Calculated properties

With r2SCAN+D3(BJ), we obtain for C10H12N2 in P21/c, #14 (under 1 GPa) a m_e* of 1.30 mₑ. Calculations on Ba2PbBr3I3 in P-62c with EV93 yield a m_e* of 0.49 mₑ. With HSEsol, we obtain for GeH3Br in Cmc21, #36 a m_e* of 0.52 mₑ. Calculations on Rb2SiH6 in Fm-3m, #225 (ε_biax = -1% in the (111) plane) with hybrid DFT (HSE06) yield a m_e* of 0.44 mₑ.